First-principles data

Within r2SCAN+rVV10, NaSbBr4 [P2/c] is found to have a ρ of 4.08 g cm⁻³, an E_compound − E_competing phases of 31 meV per atom and an E_coh of 2.64 eV per atom.
Within the study of doping limits (r2SCAN+rVV10, against HSE06's band edges), DyHI2 [P63/mmc] is found to have an n-type dopability limit below the conduction-band minimum (CBM) of 0.03 eV and a p-type dopability limit above the valence band edge of 1.71 eV.